Calculated properties

When interstitial H near the interface of orthorhombic Hf0.5Zr0.5O2(100) on amorphous SiO2 (1.8 Å into the amorphous SiO2 from interface 1, bonded to 1 O at charge +1, bonded to 1 Si at charge -1) is calculated with r²SCAN (remark: one site in one model; the H stays a proton, with its electrons on the stack's own atoms; the same calculation in HSE06 missed its lab check), the effective correlation energy U (charge 0) is -2.82 eV.
We ran r²SCAN on N on O's site near the interface of amorphous Al2O3 on amorphous InGaZn4O7 (0.8 Å into the amorphous Al2O3 from interface 1, at a site bonded to 2 Al + 1 Zn) (remark: one site in one model; the same calculation in HSE06 missed its lab check) and found that its effective correlation energy U (charge 0) is 2.00 eV.
When a Ga vacancy near the interface of Al2O3 on In0.5Ga0.5As(110) (1.0 Å into the In0.5Ga0.5As from interface 1, the upper (110) face of In0.5Ga0.5As against Al2O3, at a site bonded to 3 As + 1 O) is calculated with TASK (remark: one site in one model; the defect moves or rebonds away from this site; includes a wider rearrangement of the stack; not converged with the cell's size; the same calculation in HSE06 missed its lab check), the effective correlation energy U (charge +2) is 0.19 eV, the effective correlation energy U (charge +1) is 0.80 eV and the effective correlation energy U (charge 0) is -0.57 eV.
We ran HSE on an N dangling bond (backed by two Si) near the interface of Si3N4 on GaN(1-100) (3.4 Å into the a-Si3N4 from interface 2) (remark: one site in one model; this method missed its lab check) and found that its effective correlation energy U (charge 0) is 0.22 eV.
We ran HISS on interstitial H near the Ge(001)/SiO2 interface (site in a-SiO2 at 2.4 Å from interface no. 2, bound to 1 O in the +1 state and to 1 H in the -1 state) (remark: one site in one model; the defect moves or rebonds away from this site; its depth differs with its charge; the same calculation in HSE06 missed its lab check) and found that its effective correlation energy U (charge 0) is -1.05 eV.
When N vacancy near the amorphous Al2O3/amorphous Si3N4 interface (within a-Si3N4, 1.2 Å beyond interface 2, first shell of 3 Si) is calculated with r²SCAN (remark: one site in one model; the defect moves or rebonds away from this site; the same calculation in HSE06 missed its lab check), the effective correlation energy U (charge 0) is -0.21 eV.
When V_W near the a-Al2O3/1L-WSe2 interface (3.2 Å into the 2D WSe2 monolayer from interface 2, 6 Se nearest neighbours) is calculated with HISS (remark: one site in one model; the carrier is trapped on other atoms nearby; the same calculation in HSE06 missed its lab check), the effective correlation energy U (charge 0) is 0.57 eV and the effective correlation energy U (charge -1) is 0.52 eV.
When oxygen vacancy near the interface of silicon (110) with SiO2 (within a-SiO2, 2.4 Å beyond interface 1, first shell of 2 Si) is calculated with HISS (remark: one site in one model; not converged with the cell's size; the same calculation in HSE06 missed its lab check), the effective correlation energy U (charge +1) is -2.70 eV.